DFT results

With DFT-PBE, we obtain for a sheet of arsenic tritelluride (As2Te3) (uniaxially strained by +1.5% along a shortest lattice vector) an electron affinity of 4.1 eV.
With HSE06@PBE, we obtain for a sheet of Sn2PtS4Se2 (+0.8% equibiaxial in-plane strain) an electron affinity of 4.7 eV.
With WC, we obtain for a sheet of PbBi2Se4 (uniaxially strained in-plane by +2%, normal to a shortest lattice vector) an electron affinity of 5.2 eV.
With HSE06@PBE, we obtain for a sheet of GeBi2Te4 (uniaxially strained in-plane by +1.6%, normal to a shortest lattice vector) an electron affinity of 4.2 eV.
With MS2, we obtain for a sheet of ordered In0.5Ga0.5S (uniaxially strained in-plane by +3%, normal to a shortest lattice vector, remaining dimensions unchanged) (remark: doubtful) an electron affinity of 4.2 eV.
With DFT (LDA), we obtain for a sheet of Sn3S2Se4 (remark: doubtful) an electron affinity of 5.5 eV.
Calculations on a sheet of GeSb2Te4 with DFT-r2SCAN yield an electron affinity of 4.1 eV.
Calculations on a sheet of BiSb3Te6 with DFT-PBEsol yield an electron affinity of 4.0 eV.
With PW91, we obtain for a sheet of platinum diselenide (PtSe2) (keeping the PtS2 lattice) an electron affinity of 4.3 eV.
With r²SCAN+rVV10, we obtain for a sheet of BiSb3Se2Te4 (uniaxially strained in-plane by +1.6%, normal to a shortest lattice vector, remaining dimensions unchanged) an electron affinity of 4.4 eV.
With r²SCAN+rVV10, we obtain for a sheet of ordered GeSe0.5Te0.5 an electron affinity of 3.6 eV.
Calculations on a sheet of gallium(II) selenide (GaSe) with DFT (LDA) yield an electron affinity of 3.9 eV.
With DFT-PBEsol, we obtain for a sheet of ZrSnS4 (-0.5% biaxial strain in its plane) an electron affinity of 6.4 eV.
With revTPSS, we obtain for a sheet of TiSn2S6 an electron affinity of 5.8 eV.
Calculations on a sheet of KBr with DFT (LDA) yield an electron affinity of 1.0 eV.
Calculations on a sheet of ordered Hf0.5Zr0.5Si0.5Ge0.5Te4 (uniaxial strain of +2% parallel to the shortest primitive vector, no Poisson relaxation) with optB88-vdW yield an electron affinity of 3.5 eV.
With DFT-r2SCAN, we obtain for a sheet of WMoS2Te2 (+1% biaxial strain in its plane) an electron affinity of 4.0 eV.
Calculations on a sheet of ZrSn3S8 with DFT-PBEsol yield an electron affinity of 5.9 eV.
Calculations on a sheet of ordered Hf0.5Zr0.5Se2 (uniaxially strained by +2% along a shortest lattice vector) with DFT-HSE06 yield an electron affinity of 4.9 eV.
With DFT-HSE06, we obtain for a sheet of MoSeTe (remark: doubtful) an electron affinity of 3.4 eV.
Calculations on a sheet of HfSn2S6 with DFT-PBE yield an electron affinity of 5.6 eV.
Calculations on a sheet of ordered MoSe0.5S1.5 (uniaxially strained by -0.8% along a shortest lattice vector) with HSE06@PBE yield an electron affinity of 3.5 eV.
With PBE+D3, we obtain for a sheet of GeC (+0.8% uniaxial strain along a shortest lattice vector) an electron affinity of 2.5 eV.
Calculations on a sheet of tin monoselenide (SnSe) with MS2 yield an electron affinity of 3.4 eV.
Calculations on a sheet of TiSnS4 (+2% equibiaxial in-plane strain) with SCAN yield an electron affinity of 6.5 eV.
With DFT-HSE06, we obtain for a sheet of AlPN2 (+0.8% equibiaxial in-plane strain) an electron affinity of 4.0 eV.
Calculations on a sheet of ordered As2Se1.5S1.5 (uniaxially strained by +1% along a shortest lattice vector) with DFT-PBEsol (remark: doubtful) yield an electron affinity of 3.7 eV.
With DFT-PBEsol, we obtain for a sheet of molybdenum diselenide (MoSe2) an electron affinity of 3.8 eV.
Calculations on a sheet of cuprous bromide (CuBr) with PBEsol+D3 yield an electron affinity of 3.2 eV.
With DFT (LDA), we obtain for a sheet of Sb2Se2Te (remark: doubtful) an electron affinity of 4.8 eV.
Calculations on a sheet of ordered WS0.5Se1.5 (uniaxially strained in-plane by +0.8%, normal to a shortest lattice vector) with DFT-PBEsol (remark: doubtful) yield an electron affinity of 3.8 eV.
Calculations on a sheet of tin(II) telluride (SnTe) with DFT (LDA) yield an electron affinity of 3.6 eV.